{"compound": "β-K2SO4-type Rb2ZnBr4", "method": "r²SCAN+rVV10 shifted to the HSE06 gap", "direct optical absorption onset E_onset at 1 μm⁻¹ [eV]": 5.05, "calculated optical absorption onset relative to Eg [eV]": 0.09, "direct optical absorption onset E_onset at 10 μm⁻¹ [eV]": 5.75, "optical absorption coefficient for vertical transitions at a wavelength of 589 nm [per μm]": 0.00, "ideal solar cell efficiency for a 0.5 μm thick absorber with direct absorption only [%]": 0.0}
{"compound": "C18H16O5", "space_group": "P-1", "method": "r²SCAN+rVV10 shifted to the HSE06 gap", "direct optical absorption onset E_onset at 1 μm⁻¹ [eV]": 3.83, "calculated optical absorption onset relative to Eg [eV]": 0.02, "direct optical absorption onset E_onset at 10 μm⁻¹ [eV]": 3.95, "optical absorption coefficient for vertical transitions at a wavelength of 589 nm [per μm]": 0.00, "ideal solar cell efficiency for a 0.5 μm thick absorber with direct absorption only [%]": 0.2}
{"compound": "C4H10I3NZr", "space_group": "P-1", "method": "r²SCAN+rVV10 shifted to the HSE06 gap", "direct optical absorption onset E_onset at 1 μm⁻¹ [eV]": 3.12, "calculated optical absorption onset relative to Eg [eV]": 0.21, "direct optical absorption onset E_onset at 10 μm⁻¹ [eV]": 3.53, "optical absorption coefficient for vertical transitions at a wavelength of 589 nm [per μm]": 0.00, "ideal solar cell efficiency for a 0.5 μm thick absorber with direct absorption only [%]": 4.0}
{"compound": "Lu(OH)3", "space_group": "R-3", "method": "r²SCAN shifted to the HSE06 gap", "direct optical absorption onset E_onset at 1 μm⁻¹ [eV]": 6.70, "calculated optical absorption onset relative to Eg [eV]": 0.05, "direct optical absorption onset E_onset at 10 μm⁻¹ [eV]": 8.42, "optical absorption coefficient for vertical transitions at a wavelength of 589 nm [per μm]": 0.00, "ideal solar cell efficiency for a 0.5 μm thick absorber with direct absorption only [%]": 0.0}
{"compound": "Li2SrCaCl6", "space_group": "R3", "method": "r²SCAN+rVV10 shifted to the HSE06 gap", "direct optical absorption onset E_onset at 1 μm⁻¹ [eV]": 7.08, "calculated optical absorption onset relative to Eg [eV]": 0.09, "direct optical absorption onset E_onset at 10 μm⁻¹ [eV]": 7.51, "optical absorption coefficient for vertical transitions at a wavelength of 589 nm [per μm]": 0.00, "ideal solar cell efficiency for a 0.5 μm thick absorber with direct absorption only [%]": 0.0}
{"compound": "MnBr2", "space_group": "R-3m", "method": "r²SCAN+U+rVV10 shifted to the HSE06 gap", "direct optical absorption onset E_onset at 1 μm⁻¹ [eV]": 4.94, "calculated optical absorption onset relative to Eg [eV]": 0.82, "direct optical absorption onset E_onset at 10 μm⁻¹ [eV]": 5.49, "optical absorption coefficient for vertical transitions at a wavelength of 589 nm [per μm]": 0.00, "ideal solar cell efficiency for a 0.5 μm thick absorber with direct absorption only [%]": 0.0}
{"compound": "Li2CaSiO4", "space_group": "I-42m", "method": "r²SCAN shifted to the HSE06 gap", "direct optical absorption onset E_onset at 1 μm⁻¹ [eV]": 7.76, "calculated optical absorption onset relative to Eg [eV]": 0.54, "direct optical absorption onset E_onset at 10 μm⁻¹ [eV]": 8.22, "optical absorption coefficient for vertical transitions at a wavelength of 589 nm [per μm]": 0.00, "ideal solar cell efficiency for a 0.5 μm thick absorber with direct absorption only [%]": 0.0}
{"compound": "Bi2CuO4", "space_group": "I4cm", "method": "r²SCAN shifted to the HSE06 gap", "direct optical absorption onset E_onset at 1 μm⁻¹ [eV]": 3.35, "calculated optical absorption onset relative to Eg [eV]": 0.08, "direct optical absorption onset E_onset at 10 μm⁻¹ [eV]": 3.35, "optical absorption coefficient for vertical transitions at a wavelength of 589 nm [per μm]": 0.00, "ideal solar cell efficiency for a 0.5 μm thick absorber with direct absorption only [%]": 1.9}
{"compound": "Ca2Ag3F7", "space_group": "Cmc2_1", "method": "r²SCAN shifted to the HSE06 gap", "direct optical absorption onset E_onset at 1 μm⁻¹ [eV]": 3.89, "calculated optical absorption onset relative to Eg [eV]": 0.59, "direct optical absorption onset E_onset at 10 μm⁻¹ [eV]": 6.33, "optical absorption coefficient for vertical transitions at a wavelength of 589 nm [per μm]": 0.00, "ideal solar cell efficiency for a 0.5 μm thick absorber with direct absorption only [%]": 0.4}
{"compound": "AlCl4", "space_group": "C2/m", "method": "r²SCAN+rVV10 shifted to the HSE06 gap", "direct optical absorption onset E_onset at 1 μm⁻¹ [eV]": 4.98, "calculated optical absorption onset relative to Eg [eV]": 0.87, "direct optical absorption onset E_onset at 10 μm⁻¹ [eV]": 7.98, "optical absorption coefficient for vertical transitions at a wavelength of 589 nm [per μm]": 0.00, "ideal solar cell efficiency for a 0.5 μm thick absorber with direct absorption only [%]": 0.0}
{"compound": "Sm3SbO7", "space_group": "Cmcm", "method": "r²SCAN shifted to the HSE06 gap", "remark": "4f levels left out", "direct optical absorption onset E_onset at 1 μm⁻¹ [eV]": 5.09, "calculated optical absorption onset relative to Eg [eV]": 0.54, "direct optical absorption onset E_onset at 10 μm⁻¹ [eV]": 5.82, "optical absorption coefficient for vertical transitions at a wavelength of 589 nm [per μm]": 0.00, "ideal solar cell efficiency for a 0.5 μm thick absorber with direct absorption only [%]": 0.0}
{"compound": "TaVO5", "space_group": "P21/c", "method": "r²SCAN shifted to the HSE06 gap", "direct optical absorption onset E_onset at 1 μm⁻¹ [eV]": 4.01, "calculated optical absorption onset relative to Eg [eV]": 0.40, "direct optical absorption onset E_onset at 10 μm⁻¹ [eV]": 4.34, "optical absorption coefficient for vertical transitions at a wavelength of 589 nm [per μm]": 0.00, "ideal solar cell efficiency for a 0.5 μm thick absorber with direct absorption only [%]": 0.2}
{"compound": "AgAl(SO4)2", "space_group": "C2/m", "method": "r²SCAN shifted to the HSE06 gap", "direct optical absorption onset E_onset at 1 μm⁻¹ [eV]": 6.84, "calculated optical absorption onset relative to Eg [eV]": 1.26, "direct optical absorption onset E_onset at 10 μm⁻¹ [eV]": 8.49, "optical absorption coefficient for vertical transitions at a wavelength of 589 nm [per μm]": 0.00, "ideal solar cell efficiency for a 0.5 μm thick absorber with direct absorption only [%]": 0.0}
{"compound": "Cs4RbK3Cl8", "space_group": "R-3m", "method": "r²SCAN+rVV10 shifted to the HSE06 gap", "direct optical absorption onset E_onset at 1 μm⁻¹ [eV]": 6.34, "calculated optical absorption onset relative to Eg [eV]": 0.04, "direct optical absorption onset E_onset at 10 μm⁻¹ [eV]": 6.91, "optical absorption coefficient for vertical transitions at a wavelength of 589 nm [per μm]": 0.00, "ideal solar cell efficiency for a 0.5 μm thick absorber with direct absorption only [%]": 0.0}
{"compound": "Li2Mo4O13", "space_group": "P-1", "method": "r²SCAN shifted to the HSE06 gap", "direct optical absorption onset E_onset at 1 μm⁻¹ [eV]": 4.12, "calculated optical absorption onset relative to Eg [eV]": 0.55, "direct optical absorption onset E_onset at 10 μm⁻¹ [eV]": 4.60, "optical absorption coefficient for vertical transitions at a wavelength of 589 nm [per μm]": 0.00, "ideal solar cell efficiency for a 0.5 μm thick absorber with direct absorption only [%]": 0.1}
{"compound": "parawollastonite (CaSiO3)", "space_group": "P21/c", "method": "r²SCAN shifted to the HSE06 gap", "direct optical absorption onset E_onset at 1 μm⁻¹ [eV]": 7.22, "calculated optical absorption onset relative to Eg [eV]": 0.52, "direct optical absorption onset E_onset at 10 μm⁻¹ [eV]": 8.16, "optical absorption coefficient for vertical transitions at a wavelength of 589 nm [per μm]": 0.00, "ideal solar cell efficiency for a 0.5 μm thick absorber with direct absorption only [%]": 0.0}